Relaxed structures from a DFT study of an ordered monolayer of the silanetriol C10H7F17O3Si (O-H* + R-Si(OH)3 → O-Si(OH)2R* + H2O, R = 1H,1H,2H,2H-perfluorodecyl) on Si(111), with one OH on each top Si atom

They can include metastable forms, forms that only their symmetry keeps from distorting, and reference structures, such as a clean host or a free molecule. Many lattices were held, and may come from another functional. Learned potentials proposed many of the starting structures, and made any amorphous part.

A slab (20 C, 34 F, 20 H, 9 O and 32 Si atoms), relaxed in rev-vdW-DF2 with the first 15 atoms held:
115
Lattice="-7.6874 6.6574 0 -5.7655 -3.3287 0 0 0 48" pbc="T T F"
H -3.844 -2.219 1
H -9.609 1.11 1
H -5.766 1.11 1
H -1.922 1.11 1
H -7.688 4.439 1
Si -3.844 -2.219 2.495
Si -9.609 1.11 2.495
Si -5.766 1.11 2.495
Si -1.922 1.11 2.495
Si -7.687 4.438 2.495
Si -7.687 0 3.28
Si -3.844 0 3.28
Si 0 0 3.28
Si -9.609 3.329 3.28
Si -5.766 3.329 3.28
Si -7.692 0 5.643
Si -3.848 0.007 5.641
Si -13.447 3.327 5.627
Si -9.612 3.321 5.632
Si -5.767 3.327 5.637
Si -5.768 -1.116 6.426
Si -11.533 2.214 6.433
Si -7.687 2.222 6.436
Si -9.603 5.546 6.396
Si -3.848 2.227 6.456
Si -9.584 5.535 8.739
Si -5.764 -1.132 8.787
Si -11.547 2.21 8.796
Si -7.684 2.229 8.8
Si -3.852 2.239 8.832
Si -1.933 1.078 9.545
Si -11.489 4.439 9.53
Si -5.776 1.084 9.561
Si -9.609 1.157 9.601
Si -7.694 4.432 9.62
O -2.002 1.001 11.238
O -11.342 4.473 11.186
O -5.802 0.965 11.251
O -9.589 1.314 11.27
O -7.732 4.333 11.283
H -5.142 1.552 11.748
H -6.952 -2.029 11.768
H -7.532 5.138 11.826
H -3.124 1.731 12.022
H -5.762 -0.425 12.085
O -3.898 2.229 12.465
O -5.8 -1.32 12.555
Si -4.381 -2.176 12.652
Si -9.55 0.527 12.698
O -12.595 2.975 13.053
H -7.177 1.047 13.151
H -2.943 -0.396 13.3
H -11.927 2.269 13.29
O -5.176 4.279 13.507
C -3.2 -1.338 13.82
C -8.088 0.992 13.763
H -8.115 3.178 13.882
H -9.94 4.76 13.88
H -5.463 3.674 14.221
H -7.959 0.154 14.472
C -8.302 2.306 14.532
H -9.335 2.386 14.906
C -3.749 -1.032 15.223
H -4.802 -0.708 15.192
F -3.232 1.293 15.217
F -6.054 2.337 15.369
F -1.603 -0.113 15.735
C -7.405 2.406 15.748
F -7.028 4.74 15.818
H -3.701 -1.918 15.877
C -2.959 0.094 15.867
F -7.613 1.355 16.606
C -7.589 3.724 16.557
F -8.932 3.96 16.673
C -3.274 0.306 17.378
F -4.636 0.391 17.518
F -3.336 2.666 17.537
F -7.104 -1.612 17.609
C -2.64 1.597 18.013
F -11.245 2.264 17.958
F -5.832 3.001 18.005
C -6.978 3.733 18.002
F -2.85 -0.802 18.062
F -7.649 6.016 18.167
C -6.647 5.171 18.538
F -7.875 3.145 18.844
C -2.653 1.622 19.584
F -8.723 0.666 19.715
F -6.656 -0.131 19.864
F -4.45 -2.378 19.975
F -1.808 0.646 20.023
F -3.921 1.352 20.022
C -6.492 5.228 20.098
C -7.96 -0.346 20.216
F -10.247 3.166 20.329
F -5.741 4.159 20.491
C -11.579 3.213 20.622
F -7.732 5.131 20.66
F -7.389 2 21.719
C -8.085 -0.288 21.787
F -3.246 -0.97 22.075
F -9.395 -0.067 22.105
C -11.742 3.432 22.164
F -7.707 -1.477 22.335
F -5.339 -2.852 22.425
F -5.898 0.478 22.359
C -7.211 0.844 22.425
F -9.514 4.145 22.744
F -11.48 2.26 22.816
C -10.806 4.532 22.766
C -7.524 1.155 23.925
F -3.48 -1.908 24.05
F -8.761 1.671 24.074
F -6.623 2.06 24.371
F -7.422 0.034 24.673

A slab (20 C, 34 F, 20 H, 9 O and 32 Si atoms), relaxed in rev-vdW-DF2 with the first 15 atoms held:
115
Lattice="-7.6874 6.6574 0 -5.7655 -3.3287 0 0 0 48" pbc="T T F"
H -3.844 -2.219 1
H -9.609 1.11 1
H -5.766 1.11 1
H -1.922 1.11 1
H -7.688 4.439 1
Si -3.844 -2.219 2.495
Si -9.609 1.11 2.495
Si -5.766 1.11 2.495
Si -1.922 1.11 2.495
Si -7.687 4.438 2.495
Si -7.687 0 3.28
Si -3.844 0 3.28
Si 0 0 3.28
Si -9.609 3.329 3.28
Si -5.766 3.329 3.28
Si -7.689 -0.006 5.637
Si -3.851 0.005 5.636
Si -13.445 3.33 5.629
Si -9.616 3.323 5.636
Si -5.771 3.335 5.639
Si -5.765 -1.116 6.436
Si -1.917 -1.103 6.393
Si -7.69 2.212 6.421
Si -3.851 2.226 6.436
Si -11.536 2.222 6.453
Si -9.578 5.554 8.735
Si -5.751 -1.129 8.802
Si -11.555 2.219 8.826
Si -7.689 2.199 8.777
Si -3.852 2.232 8.803
Si -9.62 1.133 9.585
Si -5.766 1.091 9.56
Si -1.931 1.102 9.552
Si -7.711 4.394 9.58
Si -11.466 4.461 9.558
O -2.018 1.105 11.246
O -7.809 4.212 11.229
O -11.26 4.581 11.214
O -5.778 0.988 11.253
O -9.63 1.222 11.255
H -6.954 -1.941 11.756
H -5.165 1.588 11.777
H -7.628 5.03 11.767
H -5.668 -0.4 12.056
H -3.158 1.773 12.141
O -5.734 -1.284 12.544
Si -4.397 -2.26 12.62
O -3.909 2.236 12.648
Si -9.604 0.558 12.739
O -12.705 2.877 12.745
H -12.072 2.189 13.107
H -1.977 -0.48 13.177
H -7.247 0.635 13.388
H -7.979 2.246 13.363
O -5.241 4.327 13.518
C -8.14 1.204 13.693
C -2.557 -0.613 14.106
H -5.658 3.686 14.129
H -10.245 3.875 14.105
C -10.981 4.701 14.089
H -3.257 0.235 14.181
H -3.928 -2.082 14.983
F -0.802 0.691 15.018
C -1.533 -0.475 15.215
C -8.317 1.132 15.218
F -8.33 5.124 15.182
F -6.674 2.852 15.432
H -8.51 0.101 15.563
H -9.164 1.754 15.553
F -6.02 0.745 15.741
C -7.075 1.61 15.941
C -2.089 -0.372 16.666
F -3.12 0.534 16.654
F -10.28 5.067 17.044
C -7.262 1.817 17.474
F -5.053 2.745 17.506
F -7.536 6.137 17.505
F -6.627 -1.879 17.597
F -8.088 2.897 17.649
C -1.043 0.102 17.737
F -7.894 0.716 17.979
C -5.932 2.038 18.282
F -5.394 0.816 18.555
C -1.474 -0.204 19.217
F -6.355 4.128 19.341
F -2.792 0.122 19.372
F -9.017 5.116 19.431
C -6.124 2.814 19.631
F -3.747 2.853 19.824
F -5.078 -2.86 19.996
F -6.756 -1.413 20.182
C -6.409 -2.728 20.284
F -7.209 2.298 20.278
C -4.875 2.73 20.582
F -10.337 1.716 21.091
F -4.873 1.51 21.192
C -4.844 3.845 21.685
C -0.874 0.154 21.771
F -8.332 5.474 21.894
F -2.181 0.4 22.09
F -8.348 -0.039 22.223
F -6.076 3.905 22.27
F -5.675 -1.104 22.559
F -12.129 3.717 22.666
C -5.706 -2.445 22.804
C -9.544 0.273 22.805
F -8.721 2.52 23.089
F -4.184 2.559 23.584
C -9.287 1.491 23.751
C -6.126 -2.633 24.298
F -10.444 1.906 24.314
F -1.53 1.318 24.557
F -8.171 6.041 24.602
F -8.443 1.097 24.732
F -5.169 -2.092 25.085

A slab (20 C, 34 F, 20 H, 9 O and 32 Si atoms), relaxed in rev-vdW-DF2 with the first 15 atoms held:
115
Lattice="-7.6874 6.6574 0 -5.7655 -3.3287 0 0 0 48" pbc="T T F"
H -3.844 -2.219 1
H -9.609 1.11 1
H -5.766 1.11 1
H -1.922 1.11 1
H -7.688 4.439 1
Si -3.844 -2.219 2.495
Si -9.609 1.11 2.495
Si -5.766 1.11 2.495
Si -1.922 1.11 2.495
Si -7.687 4.438 2.495
Si -7.687 0 3.28
Si -3.844 0 3.28
Si 0 0 3.28
Si -9.609 3.329 3.28
Si -5.766 3.329 3.28
Si -7.687 -0.007 5.636
Si -3.849 0.01 5.64
Si -13.443 3.328 5.631
Si -9.615 3.323 5.635
Si -5.769 3.336 5.638
Si -5.763 -1.116 6.434
Si -1.918 -1.106 6.395
Si -7.687 2.212 6.415
Si -3.85 2.234 6.444
Si -11.532 2.22 6.457
Si -9.58 5.547 8.738
Si -5.751 -1.13 8.8
Si -11.547 2.217 8.833
Si -7.678 2.201 8.768
Si -3.849 2.253 8.816
Si -1.937 1.098 9.54
Si -5.757 1.091 9.556
Si -9.601 1.161 9.617
Si -7.705 4.392 9.58
Si -11.471 4.456 9.561
O -5.754 0.98 11.248
O -2.038 1.081 11.231
O -7.803 4.19 11.226
O -11.29 4.549 11.223
O -9.564 1.319 11.286
H -6.978 -1.956 11.748
H -5.144 1.602 11.757
H -7.643 5.006 11.776
H -5.704 -0.415 12.057
H -3.163 1.805 12.082
O -5.785 -1.311 12.521
Si -4.451 -2.288 12.614
O -3.912 2.296 12.565
Si -9.513 0.604 12.751
O -12.748 2.845 12.764
H -7.173 1.255 13.031
H -12.082 2.186 13.119
H -2.169 -0.397 13.172
O -10.88 1.106 13.565
C -7.969 0.993 13.744
C -3.401 -1.934 14.1
C -2.773 -0.541 14.084
H -3.54 0.251 14.1
H -7.672 0.033 14.206
H -10.303 3.949 14.153
H -5.371 3.896 14.339
H -8.07 3.089 14.395
C -8.071 2.077 14.834
H -4.05 -2.078 14.982
F -1.25 0.975 15.052
F -5.691 2.035 15.127
C -1.821 -0.28 15.225
F -8.474 5.462 15.213
H -8.994 1.985 15.431
C -6.911 1.976 15.813
F -6.329 4.23 16.301
F -6.93 0.766 16.462
F -3.699 0.237 16.59
C -2.449 -0.312 16.659
C -6.861 3.102 16.9
F -10.275 5.045 17.066
F -8.134 3.379 17.298
F -7.584 -1.519 17.519
F -0.284 0.199 17.488
C -1.604 0.477 17.718
F -4.856 2.179 17.806
C -6.012 2.793 18.18
F -10.281 1.308 18.434
F -6.646 4.975 18.946
F -6.732 1.946 18.973
C -5.625 4.077 19.007
C -1.915 0.163 19.223
F -3.265 0.246 19.42
F -9.204 5.549 19.503
F -5.662 -2.001 19.819
F -7.603 -0.946 20.075
C -6.97 -2.147 20.199
C -5.327 3.784 20.519
F -4.593 2.638 20.61
F -9.003 1.566 20.839
F -10.842 2.811 20.842
C -10.309 1.615 21.232
F -6.518 3.601 21.163
C -1.212 0.786 21.713
F -8.357 6.202 21.868
F -2.511 0.756 22.141
F -6.391 -0.262 22.275
F -4.824 -1.82 22.45
C -6.152 -1.559 22.625
C -10.359 1.539 22.795
F -9.376 3.716 23.04
F -11.597 1.918 23.22
F -4.363 3.58 23.189
F -8.058 1.981 23.355
C -9.312 2.452 23.518
C -6.464 -1.691 24.152
F -7.696 -1.216 24.435
F -0.62 0.347 24.549
F -5.555 -0.966 24.843
F -9.594 2.472 24.84

A slab (10 C, 17 F, 11 H, 5 O and 19 Si atoms), relaxed in rev-vdW-DF2 with the first 9 atoms held:
62
Lattice="-5.7655 3.3287 0 -5.7655 -3.3287 0 0 0 48" pbc="T T F"
H -3.844 -2.219 1
H -5.766 1.11 1
H -1.922 1.11 1
Si -3.844 -2.219 2.495
Si -5.766 1.11 2.495
Si -1.922 1.11 2.495
Si -7.687 0 3.28
Si -3.844 0 3.28
Si 0 0 3.28
Si -11.526 0 5.638
Si -7.692 -0.003 5.63
Si -3.847 0.003 5.638
Si -9.605 -1.109 6.446
Si -5.773 -1.106 6.425
Si -7.687 2.216 6.411
Si -9.57 -1.116 8.817
Si -5.781 -1.116 8.784
Si -7.668 2.195 8.763
Si -3.85 -2.198 9.539
Si -1.9 1.046 9.604
Si -5.736 1.106 9.557
O -3.934 -2.076 11.209
O -1.871 0.828 11.259
O -5.749 1.059 11.252
H -7.624 -1.662 11.799
H -5.277 1.764 11.782
H -6.927 0.408 12.041
O -7.692 -0.098 12.482
Si -9.174 0.612 12.605
O -10.235 -0.628 12.946
H -2.64 -0.681 13.631
H -5.156 -0.259 13.626
H -4.21 2.133 13.699
C -3.347 -1.461 13.97
C -4.663 -0.821 14.435
H -5.382 -1.575 14.796
H -8.63 1.36 14.823
F -3.447 1.1 15.14
F -6.103 1.678 15.177
C -4.36 0.125 15.581
C -5.571 0.903 16.181
F -3.75 -0.547 16.612
F -6.514 -0.012 16.561
F -1.018 0.244 16.942
F -9.99 -0.648 17.036
C -5.232 1.829 17.406
C -6.421 2.708 17.937
F -7.469 1.886 18.231
F -4.795 1.033 18.423
F -7.7 -1.406 18.781
F -5.027 -2.279 18.912
C -6.07 -3.105 19.22
C -7.25 -2.227 19.774
F -2.497 0.269 20.158
F -5.689 2.697 20.213
F -5.891 -0.447 20.624
F -8.529 0.379 20.669
C -6.863 -1.327 21
C -8.039 -0.478 21.593
F -6.385 -2.115 22.007
F -9.04 -1.267 22.037
F -7.558 0.24 22.633

A slab (10 C, 17 F, 11 H, 5 O and 19 Si atoms), relaxed in rev-vdW-DF2 with the first 9 atoms held:
62
Lattice="-5.7655 3.3287 0 -5.7655 -3.3287 0 0 0 48" pbc="T T F"
H -3.844 -2.219 1
H -5.766 1.11 1
H -1.922 1.11 1
Si -3.844 -2.219 2.495
Si -5.766 1.11 2.495
Si -1.922 1.11 2.495
Si -7.687 0 3.28
Si -3.844 0 3.28
Si 0 0 3.28
Si -5.763 -3.327 5.63
Si -7.682 0.003 5.641
Si -3.843 -0.008 5.635
Si -5.765 -1.115 6.44
Si -1.913 -1.102 6.434
Si -3.843 2.212 6.412
Si -5.785 -1.128 8.806
Si -1.916 -1.097 8.796
Si -3.885 2.207 8.765
Si -9.593 1.097 9.525
Si -5.785 1.075 9.597
Si -1.973 1.127 9.583
O -9.431 1.054 11.184
O -5.77 0.909 11.257
O -2.002 1.1 11.281
H -8.258 -1.55 11.816
H -5.837 1.744 11.799
H -6.56 -2.849 12.112
O -5.788 3.313 12.541
Si -10.05 0.651 12.634
H -4.641 -0.358 12.911
O -9.056 -0.579 13.164
C -4.285 -1.111 13.642
H -9.365 -1.128 13.91
H -3.247 -0.842 13.9
F -6.169 1.001 14.314
H -6.159 -1.584 14.679
C -5.189 -1.098 14.881
C -5.494 0.325 15.304
F -4.303 1.033 15.515
H -4.727 -1.623 15.733
F -1.679 -0.84 16.152
F -7.528 -0.229 16.379
C -6.341 0.426 16.608
C -6.688 1.873 17.113
F -5.527 2.58 17.273
F -5.659 -0.245 17.587
F -2.519 0.807 18.084
F -8.704 1.34 18.282
C -7.477 1.92 18.472
C -1.942 0.034 19.05
F -6.496 -2.758 19.382
F -6.779 1.203 19.396
F -4.157 -0.132 19.937
F -8.627 -0.867 20.216
C -2.865 0.071 20.327
C -2.786 1.428 21.107
F -2.506 -0.931 21.181
F -5.115 1.831 21.572
F -7.36 -1.836 21.766
C -3.918 1.645 22.166
F -9.388 -0.579 22.888
F -3.999 0.585 23.002

A slab (10 C, 17 F, 11 H, 5 O and 19 Si atoms), relaxed in rev-vdW-DF2 with the first 9 atoms held:
62
Lattice="-5.7655 3.3287 0 -5.7655 -3.3287 0 0 0 48" pbc="T T F"
H -3.844 -2.219 1
H -5.766 1.11 1
H -1.922 1.11 1
Si -3.844 -2.219 2.495
Si -5.766 1.11 2.495
Si -1.922 1.11 2.495
Si -7.687 0 3.28
Si -3.844 0 3.28
Si 0 0 3.28
Si -7.687 0.01 5.636
Si -3.838 -0.01 5.635
Si -0.005 0 5.635
Si -5.77 -1.108 6.421
Si -3.844 2.212 6.401
Si -1.916 -1.106 6.464
Si -3.856 2.212 8.749
Si -5.778 -1.092 8.778
Si -1.91 -1.101 8.845
Si -9.632 1.095 9.515
Si -7.703 -2.185 9.58
Si -5.74 1.103 9.618
O -9.724 0.981 11.178
O -5.621 1.007 11.282
O -1.968 1.121 11.276
H -8.029 -1.42 11.81
H -6.319 1.475 11.817
H -1.987 -0.217 12.135
Si -9.047 1.239 12.631
O -7.707 2.198 12.571
H -5.435 -1.097 13.093
O -8.473 -0.264 13.089
C -4.613 -1.413 13.759
H -7.813 -0.266 13.81
H -3.933 0.653 14.007
H -4.993 -2.237 14.388
C -4.162 -0.229 14.627
F -6.396 0.584 14.961
H -3.256 -0.468 15.21
C -5.233 0.162 15.622
F -4.297 2.338 15.821
F -5.595 -0.917 16.393
C -4.825 1.321 16.579
F -6.728 2.763 16.674
F -3.835 0.847 17.4
C -5.982 1.92 17.458
F -6.786 0.909 17.891
F -10.227 0.223 18.291
F -6.847 -1.981 18.636
C -5.469 2.725 18.703
C -0.808 0.26 19.411
F -1.943 -0.489 19.534
F -4.976 1.839 19.617
F -6.616 -0.238 20.69
C -6.147 -2.572 20.841
F -4.836 -2.188 20.807
F -8.319 -1.604 21.105
C -6.998 -1.363 21.358
F -0.514 -0.279 21.721
C -6.857 -1.07 22.887
F -5.553 -0.984 23.236
F -7.459 0.111 23.156
F -7.449 -2.032 23.625

A slab (20 C, 34 F, 24 H, 11 O and 44 Si atoms), relaxed in rev-vdW-DF2 with the first 21 atoms held:
133
Lattice="-9.6092 9.9862 0 -5.7655 -3.3287 0 0 0 48" pbc="T T F"
H -3.844 -2.219 1
H -9.609 1.11 1
H -5.766 1.11 1
H -1.922 1.11 1
H -11.531 4.439 1
H -7.688 4.439 1
H -9.609 7.768 1
Si -3.844 -2.219 2.495
Si -9.609 1.11 2.495
Si -5.766 1.11 2.495
Si -1.922 1.11 2.495
Si -11.531 4.438 2.495
Si -7.687 4.438 2.495
Si -9.609 7.767 2.495
Si -7.687 0 3.28
Si -3.844 0 3.28
Si 0 0 3.28
Si -9.609 3.329 3.28
Si -5.766 3.329 3.28
Si -11.531 6.657 3.28
Si -7.687 6.657 3.28
Si -7.68 0.007 5.635
Si -3.84 -0.007 5.634
Si -0.009 0 5.638
Si -9.607 3.337 5.637
Si -5.76 3.325 5.634
Si -7.682 6.642 5.632
Si -11.517 6.664 5.641
Si -5.765 -1.108 6.436
Si -7.692 2.231 6.43
Si -3.834 2.214 6.411
Si -13.451 5.542 6.378
Si -5.757 5.543 6.428
Si -1.931 -1.107 6.461
Si -9.606 5.552 6.464
Si -13.436 5.517 8.716
Si -5.739 -1.112 8.803
Si -1.939 -1.116 8.841
Si -7.707 2.234 8.788
Si -3.82 2.2 8.762
Si -9.591 5.541 8.847
Si -5.741 5.52 8.786
Si -5.776 1.139 9.52
Si -11.54 4.412 9.544
Si -9.597 1.062 9.579
Si -1.898 1.121 9.589
Si -7.654 4.441 9.629
Si -13.465 7.684 9.584
Si -9.593 7.79 9.555
O -9.6 0.857 11.232
O -5.847 1.249 11.183
O -11.669 4.397 11.214
O -13.552 7.391 11.238
O -1.878 1.076 11.291
O -7.56 4.441 11.301
O -9.534 7.845 11.263
H -9.194 8.684 11.642
H -3.935 -1.752 11.782
H -7.245 -1.505 11.811
H -9.811 1.658 11.783
H -8.274 4.918 11.798
H -3.076 0.269 12.078
H -9.771 6.497 12.23
O -3.894 -0.216 12.416
Si -5.277 0.683 12.595
Si -10.874 4.44 12.635
O -9.697 5.592 12.654
O -10.067 2.991 12.806
O -6.454 -0.4 13.064
H -4.02 2.601 13.116
H -6.363 3.581 13.203
H -9.277 2.964 13.378
H -12.946 6.497 13.442
C -4.815 2.105 13.708
H -7.18 7.169 13.665
H -6.297 -0.914 13.877
C -12.14 4.522 13.999
C -5.822 3.201 14.087
F -9.267 8.656 14.243
C -12.721 5.901 14.343
F -7.82 1.936 14.496
H -5.285 4.057 14.53
H -4.321 1.706 14.608
F -4.817 -1.908 14.934
H -11.712 4.063 14.904
F -8.193 4.636 14.85
H -12.013 6.483 14.958
C -6.835 2.726 15.105
C -14.019 5.738 15.108
F -1.46 0.546 15.244
C -7.59 3.883 15.829
C -14.528 7.024 15.82
F -6.25 1.932 16.066
F -8.146 8.097 16.08
F -9.732 2.889 16.181
C -0.64 0.3 16.322
F -6.675 4.671 16.477
F -2.984 2.346 16.623
F -10.516 9.04 16.798
C -8.687 3.462 16.866
F -9.501 5.717 16.9
F -13.701 7.296 16.873
F -6.199 -0.785 17.098
C -6.751 -1.987 17.441
F -3.155 0.331 17.542
C -2.535 1.543 17.635
F -11.616 4.32 17.556
F -8.168 2.541 17.724
C -9.26 4.652 17.719
F -4.579 3.714 18.2
C -10.595 4.294 18.464
F -6.203 -2.409 18.615
F -8.325 5.008 18.647
F -5.227 1.655 18.733
C -2.92 2.199 19.007
F -10.494 3.036 18.98
C -4.405 2.689 19.08
F -7.858 -0.063 19.216
F -13.218 5.864 19.187
F -10.696 6.556 19.234
C -10.949 5.275 19.634
F -2.726 1.282 20.001
C -12.45 5.183 20.082
F -7.078 7.204 20.098
F -6.101 3.741 20.356
C -4.867 3.201 20.485
F -10.153 4.982 20.704
F -4.025 4.148 20.955
F -4.931 2.188 21.373
C -12.733 5.776 21.501
F -12.177 7.004 21.618
F -14.069 5.884 21.67
F -12.24 4.975 22.468

A slab (20 C, 34 F, 24 H, 11 O and 44 Si atoms), relaxed in rev-vdW-DF2 with the first 21 atoms held:
133
Lattice="-9.6092 3.3287 0 -7.6873 -6.6574 0 0 0 48" pbc="T T F"
H -9.609 -5.547 1
H -15.375 -2.219 1
H -11.531 -2.219 1
H -7.688 -2.219 1
H -3.844 -2.219 1
H -9.609 1.11 1
H -5.766 1.11 1
Si -9.609 -5.548 2.495
Si -15.375 -2.219 2.495
Si -11.531 -2.219 2.495
Si -7.687 -2.219 2.495
Si -3.844 -2.219 2.495
Si -9.609 1.11 2.495
Si -5.766 1.11 2.495
Si -13.453 -3.329 3.28
Si -9.609 -3.329 3.28
Si -5.766 -3.329 3.28
Si -11.531 0 3.28
Si -7.687 0 3.28
Si -3.844 0 3.28
Si 0 0 3.28
Si -7.702 -6.65 5.645
Si -13.454 -3.325 5.627
Si -9.608 -3.332 5.643
Si -5.767 -3.335 5.644
Si -11.533 0.007 5.636
Si -7.683 -0.001 5.622
Si -3.836 -0.004 5.634
Si -11.541 -4.444 6.416
Si -13.447 -1.114 6.435
Si -9.605 -1.104 6.406
Si -5.761 -1.109 6.415
Si -7.693 2.218 6.392
Si -7.688 -4.436 6.472
Si -1.926 -1.114 6.466
Si -7.698 2.202 8.737
Si -11.564 -4.442 8.768
Si -13.429 -1.127 8.798
Si -9.607 -1.104 8.757
Si -5.758 -1.108 8.771
Si -1.936 -1.12 8.847
Si -7.692 -4.448 8.858
Si -9.666 -5.54 9.585
Si -15.347 -2.261 9.553
Si -11.487 -2.239 9.566
Si -7.684 -2.193 9.552
Si -3.879 -2.245 9.595
Si -9.598 1.097 9.575
Si -5.798 1.097 9.571
O -9.831 -5.474 11.24
O -15.257 -2.399 11.242
O -11.302 -2.273 11.217
O -4.034 -2.269 11.256
O -7.679 -2.163 11.262
O -9.522 0.997 11.265
O -5.909 0.978 11.251
H -6.433 -5.315 11.742
H -7.631 -1.281 11.684
H -6.235 1.773 11.716
H -12.055 -1.944 11.795
H -9.523 1.858 11.762
H -7.663 -3.584 12.103
H -14.076 -1.7 12.133
O -7.606 -4.533 12.422
H -10.943 0.471 12.381
O -13.291 -1.272 12.597
Si -8.997 -5.405 12.657
Si -3.604 -2.944 12.692
O -0.682 -0.235 13.001
O -11.639 0.73 13.037
H -10.095 -2.649 13.119
H -1.299 -0.971 13.256
H -11.143 -5.11 13.724
H -5.1 -1.298 13.746
H -5.679 -2.946 13.875
C -10.143 -4.705 13.956
C -4.777 -2.322 13.999
C -10.255 -3.168 14.079
F -8.891 -0.51 14.08
H -11.263 -2.884 14.423
F -7.976 -2.962 14.738
H -9.87 -5.129 14.932
C -9.274 -2.624 15.091
F -2.614 -0.806 15.142
C -9.322 -1.078 15.26
F -7.202 1.164 15.321
C -4.339 -2.401 15.483
F -10.621 -0.702 15.467
F -4.626 -0.057 15.713
H -13.212 0.129 15.667
C -3.728 -1.088 15.921
F -9.252 1.696 15.975
H -5.206 -2.594 16.133
F -9.493 -3.166 16.344
C -8.122 1.013 16.319
C -8.466 -0.512 16.448
F -7.289 -1.204 16.522
F -13.412 -3.862 16.671
F -15.332 -2.774 16.937
F -1.423 0.487 17.106
C -3.258 -1.015 17.409
F -11.121 -5.305 17.512
C -14.479 -3.683 17.504
F -2.368 -2.036 17.615
F -9.158 -0.706 17.609
F -12.403 -1.594 17.741
C -7.562 1.62 17.663
C -2.579 0.338 17.826
F -4.348 -1.213 18.215
F -6.71 0.721 18.241
F -14.312 -0.763 18.457
F -8.624 1.82 18.495
C -13.331 -1.654 18.724
C -13.918 -3.097 18.85
F -9.616 -3.819 19.04
F -7.782 -5.072 19.137
F -12.917 -3.909 19.294
C -2.205 0.478 19.345
C -9.037 -4.893 19.648
F -1.492 -0.619 19.729
F -14.9 -3.052 19.794
F -12.749 -1.316 19.893
F -3.353 0.543 20.082
F -7.715 -2.568 20.517
C -8.897 -4.557 21.174
F -6.547 -4.218 21.436
C -7.733 -3.546 21.472
F -10.073 -4.016 21.61
F -8.658 -5.704 21.873
C -7.835 -2.84 22.862
F -8.856 -1.958 22.886
F -6.684 -2.172 23.098
F -8.018 -3.754 23.844

A slab (20 C, 34 F, 24 H, 11 O and 44 Si atoms), relaxed in rev-vdW-DF2 with the first 21 atoms held:
133
Lattice="-9.6092 9.9862 0 -5.7655 -3.3287 0 0 0 48" pbc="T T F"
H -3.844 -2.219 1
H -9.609 1.11 1
H -5.766 1.11 1
H -1.922 1.11 1
H -11.531 4.439 1
H -7.688 4.439 1
H -9.609 7.768 1
Si -3.844 -2.219 2.495
Si -9.609 1.11 2.495
Si -5.766 1.11 2.495
Si -1.922 1.11 2.495
Si -11.531 4.438 2.495
Si -7.687 4.438 2.495
Si -9.609 7.767 2.495
Si -7.687 0 3.28
Si -3.844 0 3.28
Si 0 0 3.28
Si -9.609 3.329 3.28
Si -5.766 3.329 3.28
Si -11.531 6.657 3.28
Si -7.687 6.657 3.28
Si -7.685 0.004 5.636
Si -3.843 -0.005 5.629
Si -0.005 -0.002 5.635
Si -9.608 3.339 5.641
Si -5.765 3.331 5.639
Si -7.676 6.646 5.635
Si -11.514 6.663 5.636
Si -5.766 -1.11 6.427
Si -1.932 -1.108 6.441
Si -7.696 2.227 6.434
Si -3.842 2.213 6.411
Si -13.443 5.546 6.383
Si -5.755 5.55 6.447
Si -9.6 5.559 6.462
Si -13.419 5.53 8.722
Si -5.742 -1.122 8.789
Si -1.937 -1.118 8.81
Si -7.714 2.212 8.795
Si -3.833 2.191 8.762
Si -5.732 5.54 8.815
Si -9.58 5.559 8.844
Si -5.783 1.116 9.527
Si -9.584 7.818 9.543
Si -9.611 1.041 9.606
Si -1.905 1.109 9.564
Si -11.52 4.443 9.577
Si -7.649 4.427 9.598
Si -13.457 7.701 9.584
O -5.879 1.176 11.191
O -11.6 4.492 11.248
O -13.532 7.439 11.244
O -9.533 7.936 11.245
O -9.625 0.784 11.251
O -1.894 1.04 11.256
O -7.6 4.34 11.29
H -9.134 8.761 11.595
H -3.889 -1.71 11.793
H -7.214 -1.574 11.795
H -9.767 1.581 11.831
H -8.045 5.083 11.779
H -3.084 0.353 12.076
H -8.785 3.335 12.191
H -9.717 6.598 12.223
O -3.87 -0.143 12.479
Si -5.338 0.596 12.611
O -9.671 3.109 12.59
Si -10.657 4.45 12.599
O -9.58 5.699 12.634
O -6.411 -0.633 12.98
H -5.187 2.902 13.299
H -12.697 6.337 13.425
H -6.165 -1.244 13.699
H -6.875 7.015 13.763
H -7.589 1.965 13.909
C -5.383 1.973 13.865
C -11.838 4.396 14.036
C -12.436 5.783 14.344
F -8.961 8.467 14.341
F -7.115 4.404 14.433
H -4.563 1.86 14.593
C -6.732 2.055 14.596
F -4.528 -2.01 14.805
H -11.344 3.984 14.929
H -11.719 6.402 14.908
F -1.173 0.505 15.105
C -13.712 5.65 15.149
H -6.828 1.239 15.331
C -6.898 3.37 15.331
F -9.178 2.808 15.707
C -14.253 6.979 15.755
F -9.148 5.429 15.929
F -5.759 3.697 16.035
C -0.382 0.276 16.212
F -13.555 4.778 16.203
C -8.088 3.349 16.34
F -2.723 2.415 16.481
F -10.281 9.03 16.706
F -13.47 7.332 16.815
F -5.951 -0.79 16.943
C -8.509 4.739 16.922
C -6.517 -1.987 17.298
F -2.936 0.359 17.295
F -7.391 5.431 17.288
F -7.746 2.517 17.378
C -2.303 1.557 17.461
F -10.982 6.319 17.489
F -10.401 3.684 17.963
F -4.987 1.883 18.172
C -9.446 4.639 18.184
F -4.168 3.95 18.312
F -5.994 -2.389 18.489
C -10.182 5.976 18.541
F -9.242 6.951 18.728
C -2.709 2.148 18.856
C -4.17 2.717 18.884
F -7.607 -0.175 19.172
F -8.675 4.257 19.242
F -11.966 8.084 19.229
F -12.196 5.152 19.511
F -2.603 1.16 19.792
C -11.102 5.913 19.813
F -5.944 3.551 20.217
C -4.789 2.856 20.312
C -11.586 7.325 20.3
F -13.924 6.886 20.673
F -5.062 1.646 20.844
F -10.434 5.326 20.847
F -10.552 7.948 20.933
F -3.941 3.522 21.129
C -12.794 7.285 21.294
F -3.382 -1.455 21.783
F -12.537 6.448 22.323
